Simulation summary

## Si [Fd-3m], ordered alloy with Sb on 1 of 16 Si sites, neutral Si15Sb cell of symmetry F-43m, in shear on (111) along [11-2], other stresses relaxed
DFT (r2SCAN) results
true shear stress (at 42% shear strain): 8.06 GPa
true shear stress (at 44.2% shear strain): 8.19 GPa
true shear stress (at 45.5% shear strain): 8.18 GPa
true shear stress (at 47.2% shear strain): 7.89 GPa
true shear stress (at 49% shear strain): 7.48 GPa

## AlN [P63mc, No. 186], wurtzite structure, in shear on (11-22) along [11-2-3], other stresses relaxed
DFT (r2SCAN) results
true shear stress (at 1.4% shear strain): 1.97 GPa
true shear stress (at 3.5% shear strain): 4.82 GPa
true shear stress (at 7% shear strain): 9.12 GPa
true shear stress (at 10.5% shear strain): 12.4 GPa
true shear stress (at 12.2% shear strain): 13.4 GPa
true shear stress (at 14% shear strain): 13.8 GPa